Formula & Case & Functional & d_min(N_ads-Ru_surf) [Å] & d_min(Zr_ads-O_surf) [Å] & d_min(H_ads-Ru_surf) [Å] & Largest change in Zr-N bond length on adsorption [Å] & Largest change in C-H bond length on adsorption [Å] & Largest change in Zr-C bond length on adsorption [Å] \\
\hline
ZrCp(NMe2)3 adsorbed on Ru(0001), with a quarter layer of O in hcp hollows (2×2) & coverage 0.99 per nm², intact & r2SCAN+rVV10 & 2.22 & 2.20 & 1.94 & 0.336 & 0.058 & 0.047 \\